With r2SCAN+U, we obtain for Mo2WO6 (P42/mnm, no. 136) a nearest neighbours (W–O) of 1.92 Å and a nearest neighbours (Mo–O) of 2.10 Å.

Calculations on Ta(Mg) in corundum-type Ta2Mg4O9 (P-3c1, no. 165) (defect at 4d (1/3, 2/3, 0.31), optimal synthesis conditions for its formation) with r2SCAN with HSE06 band edges yield a formation energy with Fermi level at valence band top (charge -3) of 19.36 eV.

Calculations on N on Ga's site in GaAl3N4 (Pm) with DD-RSH-CAM yield a transition level above valence band (+2/+1) of 1.62 eV, a transition level below conduction band (+2/+1) of 4.07 eV, a transition level above valence band (+1/0) of 2.83 eV, a transition level below conduction band (+1/0) of 2.87 eV, a transition level above valence band (0/-1) of 2.98 eV and a transition level below conduction band (0/-1) of 2.71 eV.

With r2SCAN, we obtain for neutral V(Mg) in Rh5CrMg2B2 (P4/mbm, no. 127) (magnesium chemical potential at its upper limit) a unrelaxed formation energy of 3.24 eV and a change of net moment of 0.0 μB.

With r2SCAN with HSE06 band edges, we obtain for Se(S) in Zn3Mg2SeS4 (I-4m2, no. 119) (4f site at (0, 0.5, 0.05), at the chemical potential limit giving the lowest defect formation energy) a formation energy with Fermi level in mid gap of 0.01 eV.

Calculations on a SnGeO3(0001) slab (R-3, no. 148) (Sn-terminated, with 3 O beneath, from the bulk band edges) with r2SCAN+rVV10 yield an electron affinity of 2.69 eV.

With r2SCAN with HSE06 band edges, we obtain for Mn(Ga) in sodium gallate (Pna21, no. 33) a transition level above valence band (+2/+1) of 1.16 eV, a transition level below conduction band (+2/+1) of 3.49 eV, a transition level above valence band (+1/0) of 2.35 eV, a transition level below conduction band (+1/0) of 2.30 eV, a transition level above valence band (0/-1) of 3.87 eV and a transition level below conduction band (0/-1) of 0.78 eV.

With r2SCAN, we obtain for a CoSi3P3(102) slab (P21, no. 4) (Si-terminated, with P beneath) a surface energy of 1.30 J/m2.

With r2SCAN with HSE06 band edges, we obtain for In on Nb's site in B-Nb2O5 (C2/c) (remark: further charges may be stable) a unpaired electrons (charge 0) of 0.00, a unpaired electrons (charge -1) of 1 and a unpaired electrons (charge -2) of 0.00.

With r2SCAN+U+rVV10, we obtain for an alpha-MnC2O4·2H2O(001) slab (terminated by 2 O, with CH2 beneath, from the bulk band edges) an ionization energy of 6.92 eV.

Calculations on O(S) in gallium(II) sulfide (R-3m, no. 166) (under the most favorable growth conditions for the defect) with r2SCAN+rVV10 with HSE06 band edges yield a formation energy with Fermi level in mid gap of 0.71 eV.

With r2SCAN, we obtain for a Sm2O2Se(10-10) slab (P-3m1, no. 164) (terminated by half a layer of Se, with SmO beneath) (remark: 4f levels left out) a theoretical gap at face of 2.50 eV.

Calculations on a nearest-neighbor Ga(Si)–C(O) pair in low quartz (silica) with HSE06 (remark: C_O–Ga_Si(+1) has rearranged away from the named sites; C_O–Ga_Si can rearrange into a lower defect) yield a binding energy (positive if they attract) (Fermi level at mid-gap) of 0.52 eV.

Calculations on a PtP2O6(010) slab (Pmna, no. 53) (terminated by half a layer of Pt, with 2 O beneath, from the bulk band edges) with HSE06 yield an electron affinity of 4.12 eV.

Calculations on V(Si) in stannite HgCu2SiTe4 (under the most favorable growth conditions for the defect) with r2SCAN+rVV10 with HSE06 band edges yield a formation energy with Fermi level at valence band top (charge +2) of 1.78 eV, a formation energy with Fermi level at valence band top (charge 0) of 2.12 eV, a formation energy with Fermi level at valence band top (charge -3) of 3.40 eV and a formation energy with Fermi level at valence band top (charge -4) of 5.07 eV.

Calculations on interstitial H in wolframite-type GaTaO4 (P2/c) (in the growth that favours it most) with r2SCAN with HSE06 band edges (remark: further charges may be stable) yield a formation energy with Fermi level at valence band top (charge +1) of -2.54 eV, a formation energy with Fermi level at valence band top (charge 0) of 1.99 eV and a formation energy with Fermi level at valence band top (charge -1) of 7.14 eV.